Calculations on the gas-phase reaction TiF3(OH) → TiF2(OH) + F with a collision-limit estimate on r2SCAN-D4//PBE0-D3(BJ) (remark: not checked against measurements) yield a log10 of an upper bound on the high-pressure rate constant in s⁻¹ at 200 °C of -47.1, a log10 of an upper bound on the high-pressure rate constant in s⁻¹ at 300 °C of -35.9 and a log10 of an upper bound on the high-pressure rate constant in s⁻¹ at 400 °C of -28.0.

Calculations on the gas-phase reaction SeFCl → SeCl + F with a collision-limit estimate on CCSD(T)//PBE0-D3(BJ) (remark: not checked against measurements) yield a log10 of an upper bound on the high-pressure rate constant in s⁻¹ at 200 °C of -19.2, a log10 of an upper bound on the high-pressure rate constant in s⁻¹ at 300 °C of -13.1 and a log10 of an upper bound on the high-pressure rate constant in s⁻¹ at 400 °C of -8.8.

With a collision-limit estimate on ωB97M(2)//PBE0-D3(BJ), we obtain for the gas-phase reaction BiEt3 → BiEt2 + Et (remark: not checked against measurements) a log10 of an upper bound on the high-pressure rate constant in s⁻¹ at 200 °C of -2.6, a log10 of an upper bound on the high-pressure rate constant in s⁻¹ at 300 °C of 1.4 and a log10 of an upper bound on the high-pressure rate constant in s⁻¹ at 400 °C of 4.2.

With a collision-limit estimate on CCSD(T)//PBE0-D3(BJ), we obtain for the gas-phase reaction ReCl(CO)5 → ReCl(CO)4 + CO (remark: not checked against measurements) a log10 of an upper bound on the high-pressure rate constant in s⁻¹ at 200 °C of 5.1, a log10 of an upper bound on the high-pressure rate constant in s⁻¹ at 300 °C of 7.4 and a log10 of an upper bound on the high-pressure rate constant in s⁻¹ at 400 °C of 9.0.

With a collision-limit estimate on PBE0-D3(BJ), we obtain for the gas-phase reaction Ag(dmamp) → Ag + dmamp (dmamp: 1-dimethylamino-2-methyl-2-propoxo) (remark: not checked against measurements) a log10 of an upper bound on the high-pressure rate constant in s⁻¹ at 200 °C of -3.4, a log10 of an upper bound on the high-pressure rate constant in s⁻¹ at 300 °C of 0.2 and a log10 of an upper bound on the high-pressure rate constant in s⁻¹ at 400 °C of 2.7.

Calculations on the gas-phase reaction TaF5(py) → TaF5 + pyridine (py: pyridine) with a collision-limit estimate on ωB97M-V//PBE0-D3(BJ) (remark: not checked against measurements) yield a log10 of an upper bound on the high-pressure rate constant in s⁻¹ at 200 °C of 2.9, a log10 of an upper bound on the high-pressure rate constant in s⁻¹ at 300 °C of 5.6 and a log10 of an upper bound on the high-pressure rate constant in s⁻¹ at 400 °C of 7.5.

With a collision-limit estimate on ωB97M-V//PBE0-D3(BJ), we obtain for the gas-phase reaction ZnF → Zn + F (remark: not checked against measurements) a log10 of an upper bound on the high-pressure rate constant in s⁻¹ at 200 °C of -16.8, a log10 of an upper bound on the high-pressure rate constant in s⁻¹ at 300 °C of -11.3 and a log10 of an upper bound on the high-pressure rate constant in s⁻¹ at 400 °C of -7.5.

With a collision-limit estimate on r2SCAN-D4//PBE0-D3(BJ), we obtain for the gas-phase reaction [Lu(NEtMe)3]2 → 2 Lu(NEtMe)3 (remark: not checked against measurements) a log10 of an upper bound on the high-pressure rate constant in s⁻¹ at 200 °C of -6.7, a log10 of an upper bound on the high-pressure rate constant in s⁻¹ at 300 °C of -2.0 and a log10 of an upper bound on the high-pressure rate constant in s⁻¹ at 400 °C of 1.3.

With a collision-limit estimate on CCSD(T)//PBE0-D3(BJ), we obtain for the gas-phase reaction Si(NMe2)(OMe)3 → Si(NMe2)(OMe)2 + OMe (remark: not checked against measurements) a log10 of an upper bound on the high-pressure rate constant in s⁻¹ at 200 °C of -37.7, a log10 of an upper bound on the high-pressure rate constant in s⁻¹ at 300 °C of -27.7 and a log10 of an upper bound on the high-pressure rate constant in s⁻¹ at 400 °C of -20.7.

With a collision-limit estimate on CCSD(T)//PBE0-D3(BJ), we obtain for the gas-phase reaction AuMe(NCMe) → AuMe + MeCN (NCMe: acetonitrile) (remark: not checked against measurements) a log10 of an upper bound on the high-pressure rate constant in s⁻¹ at 200 °C of 5.9, a log10 of an upper bound on the high-pressure rate constant in s⁻¹ at 300 °C of 7.9 and a log10 of an upper bound on the high-pressure rate constant in s⁻¹ at 400 °C of 9.2.

With a collision-limit estimate on ωB97M-V//PBE0-D3(BJ), we obtain for the gas-phase reaction MoBr4 → MoBr3 + Br (remark: not checked against measurements) a log10 of an upper bound on the high-pressure rate constant in s⁻¹ at 200 °C of -10.9, a log10 of an upper bound on the high-pressure rate constant in s⁻¹ at 300 °C of -6.0 and a log10 of an upper bound on the high-pressure rate constant in s⁻¹ at 400 °C of -2.5.

With a collision-limit estimate on ωB97M(2)//PBE0-D3(BJ), we obtain for the gas-phase reaction ZnF(OH) → ZnF + OH (remark: not checked against measurements) a log10 of an upper bound on the high-pressure rate constant in s⁻¹ at 200 °C of -27.6, a log10 of an upper bound on the high-pressure rate constant in s⁻¹ at 300 °C of -19.8 and a log10 of an upper bound on the high-pressure rate constant in s⁻¹ at 400 °C of -14.3.

With a collision-limit estimate on ωB97M-V//PBE0-D3(BJ), we obtain for the gas-phase reaction Ta(NtBu)Cl3 → Ta(NtBu)Cl2 + Cl (remark: not checked against measurements) a log10 of an upper bound on the high-pressure rate constant in s⁻¹ at 200 °C of -33.9, a log10 of an upper bound on the high-pressure rate constant in s⁻¹ at 300 °C of -24.8 and a log10 of an upper bound on the high-pressure rate constant in s⁻¹ at 400 °C of -18.4.

Calculations on the gas-phase reaction [GaEtCl2]2 → 2 GaEtCl2 with a collision-limit estimate on CCSD(T)//PBE0-D3(BJ) (remark: not checked against measurements) yield a log10 of an upper bound on the high-pressure rate constant in s⁻¹ at 200 °C of 8.1, a log10 of an upper bound on the high-pressure rate constant in s⁻¹ at 300 °C of 10.2 and a log10 of an upper bound on the high-pressure rate constant in s⁻¹ at 400 °C of 11.6.

Calculations on the gas-phase reaction RuCp(allyl)(CO) → Ru(allyl)(CO) + Cp with a collision-limit estimate on ωB97M-V//PBE0-D3(BJ) (remark: not checked against measurements; unsure, as CCSD(T) disagrees) yield a log10 of an upper bound on the high-pressure rate constant in s⁻¹ at 200 °C of -25.4, a log10 of an upper bound on the high-pressure rate constant in s⁻¹ at 300 °C of -17.3 and a log10 of an upper bound on the high-pressure rate constant in s⁻¹ at 400 °C of -11.5.

With a collision-limit estimate on PBE0-D3(BJ), we obtain for the gas-phase reaction GaEt3(NMe3) → GaEt3 + NMe3 (remark: not checked against measurements) a log10 of an upper bound on the high-pressure rate constant in s⁻¹ at 200 °C of 10.1, a log10 of an upper bound on the high-pressure rate constant in s⁻¹ at 300 °C of 11.5 and a log10 of an upper bound on the high-pressure rate constant in s⁻¹ at 400 °C of 12.5.